{"formula": "IrPt4Cu3", "sg": "#139", "xc": "r²SCAN", "states at Fermi level with spin-orbit coupling [per eV per atom]": 0.54, "cohesive energy with spin-orbit coupling [eV/atom]": 4.92}